Computed values

formula & symmetry & case & theory & remark & computed electronic band gap [eV] \\
\hline
(001) VAlF$_5$ surface & Immm & film thickness 11.3 Å & HSEsol & - & 3.3 \\
ordered SiSe$_{0.25}$S$_{0.75}$ & P1 & - & rev-vdW-DF2 & doubtful: the gap is so narrow that the bands may be crossed or inverted & 0.1 \\
(101) Zr$_4$NiBi$_2$ surface & I4/mcm & film thickness 4.6 Å & DFT (r2SCAN) & - & 0.0 \\
(110) HfTaMn$_2$ surface & P4/mmm & film thickness 6.5 Å & hybrid DFT (HSE06) & - & 0.0 \\